r²SCAN gives Pb<sub>5</sub>ZrTi<sub>4</sub>O<sub>15</sub> [No. 35] an electron mass (along a) of 0.69 m_e and an electron mass (along b) of 0.92 m_e.